{"compound": "the gas-phase dissociative ionization e⁻ + Nb(O)Me3 → Nb(O)Me2⁺ + CH3 + 2 e⁻", "method": "CCSD(T)//ωB97X-D3(BJ)", "remark": "not checked against measurements; some of this molecule's thresholds have a large triples correction", "thermochemical threshold at 0 K [eV]": 10.45}
{"compound": "m-ZrO2 (-111) slab in vacuum (P21/c, 5 cation layers)", "system": "H2O uptake: 3 per 44 Å² per face", "method": "r²SCAN+rVV10", "remark": "not checked against measurements", "surface stress along the 6.76 Å cell edge (tensile positive) [N/m]": 1.11, "surface stress perpendicular to the 6.76 Å cell edge (tensile positive) [N/m]": 1.14, "shear surface stress abs(f12) (axis 1 along the 6.76 Å lattice vector) [N/m]": 0.02}
{"compound": "zinc-blende Si0.5Ge0.5", "system": "C replacing Si neighboring a Si vacancy defect, atomically ordered alloy, net magnetization 0 μB/cell (q = 0), 1 μB/cell (q = -1)", "method": "DD-r²SCAN", "remark": "the same atoms are lower as another defect; the spin is unsure; a lower electronic state was found; the carrier moves to other atoms on the way, and a lower barrier may exist; such barriers missed their lab check, and real ones can be far lower", "nonradiative electron capture barrier in the Marcus approximation, charge state 0 before capture [eV]": 0.43}
{"compound": "adsorbate-free Ru(0001)", "system": "C atom (in C3H7Cl2Si; bonded to 2 H and 2 C) of reacted Si(nPr)Cl3 (split into C3H7Cl2Si (on Ru) and Cl (on Ru)), adsorbate coverage of 0.99 per nm²", "method": "r²SCAN ΔSCF on r²SCAN+rVV10 geometries", "remark": "its lab check passed, but had no case like this; other products may be lower", "binding energy of the C 1s photoemission line (zero at the Fermi level, calibrated using one measured line) [eV]": 284.51}
{"compound": "splitting of a free AlBrI2 molecule into neutral AlBrI and I fragments", "method": "r²SCAN-D4//ωB97X-D3(BJ)", "remark": "not checked against measurements", "bond dissociation energy (BDE) at 0 K [eV]": 3.28}
{"compound": "isolated V atom on suspended pristine bilayer SiO2 (hexagonal)", "method": "HSE06+rVV10 on r²SCAN+rVV10 geometries", "remark": "not checked against measurements", "through-plane migration barrier across the sheet from the landing site [eV]": 0.48}
{"compound": "two-atom system of uncharged O and Pb in free space", "system": "energy: CM frame, scattering: classical, potential: repulsive part, state: lowest found", "method": "scalar-relativistic r²SCAN", "remark": "not checked against measurements", "σm at 100 eV [Å²]": 3.35, "σm at 300 eV [Å²]": 2.02, "σm at 1000 eV [Å²]": 1.03, "σm at 3000 eV [Å²]": 0.496}
{"compound": "gaseous HfClBr", "system": "name: bromochlorohafnium", "method": "ωB97M-V//ωB97X-D3(BJ)", "remark": "spin-contaminated", "energy change on structural relaxation of the cation after vertical ionization [eV]": -0.59, "energy change of the anion on relaxation from the neutral geometry [eV]": -0.08}
{"compound": "otherwise H-covered Si(111)", "system": "reaction SiH2Cl2(g) → SiHCl2* + H* (dissociative adsorption) at two neighbouring top atoms (bare Si and bare Si), 1.15 nm² cell", "method": "transition-state theory on HSE06-D3(BJ)//r²SCAN+rVV10", "remark": "r2SCAN+rVV10 missed its lab check on barriers", "log10 k (s⁻¹) for barrier crossing from the adsorbed state, 800 °C": 11.9, "log10 k (s⁻¹) for barrier crossing from the adsorbed state, 1000 °C": 12.0}
{"compound": "polar o-phase of Hf0.5Zr0.5O2 (space group Pca2_1) doped with V at 12.5% of cation sites and charge-balanced by vacancies on 3.12% of cation sites", "system": "no applied stress, one SQS realization with cell contents Zr14Hf13V4O64", "method": "r²SCAN", "remark": "the polar phase is strongly distorted; linear only in small fields", "average clamped static dielectric constant": 31.9, "static relative permittivity εr along the long axis a at constant strain": 22.7, "ε22^S (static)": 35.8, "static dielectric constant along the polar c axis at fixed strain": 37.2}
{"compound": "interstitial H in amorphous In-Zn oxide (In:Zn = 5:1)", "system": "174-atom sample no. 7", "method": "r²SCAN", "remark": "a learned potential made the glass; not checked against measurements; the RPA puts such levels lower in energy; the trap may ionise in a larger cell", "energy of the conduction band minimum relative to the (+1/-1) transition level, between each charge state's most favourable site [eV]": -1.20}
{"compound": "3C-SiC", "space_group": "F-43m", "system": "N on C's site next to a vacancy of C, in the lowest form on its migration path", "method": "GGA-PBEsol", "remark": "a rival form or path lies close; not checked against measurements", "relaxation volume in charge state +1 with the Fermi level at the valence band maximum [Å^3]": -5.1, "defect relaxation volume in charge state +1 at EF = E_CBM [Å^3]": -5.7}